Computed values

rhombohedral GaSbSe₂Te (space group #160)
functional: r2SCAN meta-GGA
remark: doubtful: the average over energy may be far from the value at the Fermi level itself, and can even change the other way
electronic density of states near the Fermi level (within about 0.2 eV): 0.250 states/eV per atom

WIrCo2 (space group Cmcm), +1.6% biaxial strain in the (010) plane, other dimensions held
functional: GGA-PBEsol
electronic density of states near the Fermi level (within about 0.2 eV): 0.796 states/eV per atom
spin polarization near the Fermi level: 1.96 %
max. atomic spin moment ms: 0.358 μB
strain energy Es: 14.62 meV/atom
average of the two in-plane principal stresses (tension taken as positive): 11.62 GPa

monoclinic AsBi₂Se₂ (space group #12), keeping the Sb₂AsSe₂ lattice
functional: rev-vdW-DF2
electronic density of states near the Fermi level (within about 0.2 eV): 0.108 states/eV per atom

rhombohedral ErNaTe₂ (space group #166)
functional: GGA-PBEsol
electronic density of states near the Fermi level (within about 0.2 eV): 1.746 states/eV per atom
Fermi velocity averaged over the Fermi surface: 0.699 10⁵ m/s
spin polarization near the Fermi level: -85.79 %
max. atomic spin moment ms: 2.610 μB

trigonal AlCTiW (space group #164), keeping the TiCrAlC lattice
functional: optB88-vdW
electronic density of states near the Fermi level (within about 0.2 eV): 0.317 states/eV per atom

CsCl-type AlIr, under uniaxial strain of +1% in the [110] direction
functional: GGA-PBEsol
remark: doubtful
electronic density of states near the Fermi level (within about 0.2 eV): 0.331 states/eV per atom
Fermi velocity averaged over the Fermi surface: 4.022 10⁵ m/s

Sc2TeS (space group R3m), +2% biaxial strain in the (10-10) plane, other dimensions held
functional: r2SCAN meta-GGA
remark: doubtful: the k-mesh, or the interpolation on it, may be too coarse
electronic density of states near the Fermi level (within about 0.2 eV): 0.240 states/eV per atom
Fermi velocity averaged over the Fermi surface: 2.659 10⁵ m/s

monoclinic Ir₂Ru₃Si₅ (space group #12)
functional: DFT-LDA
electronic density of states near the Fermi level (within about 0.2 eV): 0.199 states/eV per atom